Simulation summary

monoclinic HfO2 (P21/c), F on O's site next to F on O's site, charge -1, spin 1/2, on the O site with 3 Hf at a mean 2.08 Å and the O site with 3 Hf at a mean 2.08 Å, about C1 symmetry
functional: PBEsol on HSE06 geometries
total spin-up minus spin-down population of the F atoms: 0.03 electrons
total spin-up minus spin-down population of the Hf atoms: 0.65 electrons
total spin-up minus spin-down population of the O atoms: 0.33 electrons